First-principles data

formula & system & theory & remark & jump barrier of a neighbouring Nb atom into the vacant site [eV] \\
\hline
Nb vacancy in amorphous NbN & averaged over the different sites & PBEsol on r2SCAN geometries & not checked against measurements; a learned potential made the glass; sites were chosen for an easy hop of the host's atom & 1.54 \\